Simulation summary

## LaFeAl2O6 [P4/mmm]
r²SCAN results
remark: not the ground state
magnetization M: 0.50 μB/atom

## L12 Fe3Ga, uniaxial [001] strain of -0.8%
GGA-PBE results
remark: without LO-TO splitting
ω_max(Γ): 289 cm-1

## ZrGeO4 [P-4m2]
rSCAN results
conduction-band effective mass: 0.28 m_0

## Mn2NCl [P3m1], spins ferromagnetic
GGA-PBEsol results
electronic density of states near the Fermi level (within about 0.2 eV): 0.798 states/eV per atom
average vF: 1.883 10⁵ m/s
spin polarisation near the Fermi level: 62.78 %
maximum site-projected spin moment: 2.481 μB

## 6H-SiC [P6_3mc]
GGA-PBE results
conduction-band effective mass: 0.50 m_0
observed: electron mass = 0.61 m_e (6H)

## HfZrN2 [P4/mmm], under biaxial strain of +1.6% in the (001) plane
GGA-PBE results
remark: without LO-TO splitting
ω_max(Γ): 505 cm-1

## In5BP6 [Cm]
HSE06@PBE results
calculated minimum direct band gap: 1.261 eV

## InScAl2N4 [P3m1], under biaxial strain of +1% in the (10-10) plane
r²SCAN results
volume per atom: 12.8 Å^3/atom

## ScGe2TaO6 [Fm-3m], under 8 GPa
PW91 results
volume per atom: 12.5 Å^3/atom

## SbAsV2O8 [P1]
PET-OMat-S (machine-learned potential) results
G_VRH: 32.74 GPa
Young's modulus (Voigt–Reuss–Hill average): 81.27 GPa
Hill-averaged Poisson ratio: 0.241
polycrystalline longitudinal elastic wave velocity vl: 4.515 km/s
isotropic aggregate VS: 2.636 km/s
elastic Debye temperature θD: 374.8 K

## alpha-ZrSi [Pnma]
GGA-PBEsol results
E_form: -1.03 eV/atom
observed: formation enthalpy = -37 kcal/mol (FeB type, 298 K)

## Ga3As2Bi [I-4m2]
GGA-PBE results
bulk modulus K: 49 GPa